DFT results

1. Ti4TaIn3 intermetallic (I4/mmm): r2SCAN meta-GGA free-carrier plasma frequency 1.81 eV, RMS Fermi velocity 2.35 ×10⁵ m/s, ρ·λ 36.4 ×10⁻¹⁶ Ω m², minimum plasma frequency 1.51 eV, maximum plasma energy ħω_p 1.94 eV, product of bulk resistivity and mean free path (ρ_0λ) along the optimal axis 31.9 ×10⁻¹⁶ Ω m²
2. MnNbF6 (Fm-3m): r²SCAN+U V_zz(Mn) 3.25 ×10²¹ V/m², manganese electric field gradient (EFG) asymmetry parameter 0.00, magnitude of the Mn quadrupole coupling constant 26.0 MHz, Mn NQR frequency ν_NQR (highest line) 7.79 MHz, V_zz(Nb) 12.2 ×10²¹ V/m², niobium electric field gradient (EFG) asymmetry parameter 0.00